O4SiSn in I-4 | r2SCAN meta-GGA | E_f: -2.21 eV/atom
HfTi6Sn4 in R-3m | r2SCAN meta-GGA | E_f: -0.40 eV/atom
Ga4GeSb2Se in I-42m | r²SCANh | E_f: -0.29 eV/atom
O6SSc2 in P2_12_12_1 | r2SCAN meta-GGA | E_f: -2.54 eV/atom
GeNi2Zn3 in Fd-3m | r2SCAN meta-GGA | E_f: -0.21 eV/atom
Mg2Na2O3 in P2_1/c | r2SCAN meta-GGA | E_f: -2.23 eV/atom
Be2CaP2 in P-3m1 | r²SCAN+rVV10 | E_f: -0.87 eV/atom
Au2LaPt in C2/c | r2SCAN meta-GGA | E_f: -0.85 eV/atom
AsTe2Zr2 in R-3m | r²SCAN+D4 | E_f: -1.19 eV/atom
CoCu2O5Si in C2/m | r²SCAN+U | E_f: -1.67 eV/atom
Ga3SnSr2 in P3m1 | r2SCAN meta-GGA | E_f: -0.61 eV/atom
B3Ni5 in I4/mcm | r2SCAN meta-GGA | E_f: -0.25 eV/atom
Ca2B2O5 in P21/c | r2SCAN meta-GGA | E_f: -3.07 eV/atom; vs measured: formation enthalpy = -2734.4 kJ/mol (298 K)
BaPdGa6 in P4/mmm | r2SCAN meta-GGA | E_f: -0.50 eV/atom
B4Ta3Zr in Pmm2 | r2SCAN meta-GGA | E_f: -0.84 eV/atom
B2DyFe2 in Fddd | r2SCAN meta-GGA | E_f: -0.28 eV/atom
LiIrAl2 in Fm-3m | r2SCAN meta-GGA | E_f: -0.79 eV/atom
AlPd5Se2 in I4/mmm | r2SCAN meta-GGA | E_f: -0.50 eV/atom
Cu2SSe2Sn in Cmc2_1 | r2SCAN meta-GGA | E_f: -0.35 eV/atom
ILaO in P4/nmm | HSE06+D3 | E_f: -3.02 eV/atom
AgF6Pt in P-1 | r2SCAN meta-GGA | E_f: -1.48 eV/atom
Sr2YFe2AlO7 in Ima2 | r²SCAN+U | E_f: -2.81 eV/atom
MnNi4Zn3 in I4/mmm | r2SCAN meta-GGA | E_f: -0.24 eV/atom
SnYZr2 in Fm-3m | r²SCAN+rVV10 | E_f: -0.14 eV/atom